crystal & system & theory & remark & result \\
\hline
vapor-phase exchange reaction [Rh(acac)(cod)] + SiCl$_{4}$ → [Rh(cod)Cl] + SiCl$_{3}$OC(CH$_{3}$)(CHC(CH$_{3}$)(O)) & acac: acetylacetonate, cod: 1,5-cyclooctadiene & PBE0-D3(BJ)//ωB97X-D3(BJ) & not checked against measurements & enthalpy change at 298 K from the separated reactants to the singlet activated complex of step 1 of 2 45.4 kJ/mol \\
gas-phase ligand exchange CpMo(CO)2(allyl) + GeH$_{4}$ → CpMo(CO)2H + GeH$_{3}$CH$_{2}$CHCH$_{2}$ & - & PW6B95-D3(BJ)//ωB97X-D3(BJ) & not checked against measurements & enthalpy change at 298 K from the separated reactants to the singlet activated complex of step 2 of 2 159.0 kJ/mol \\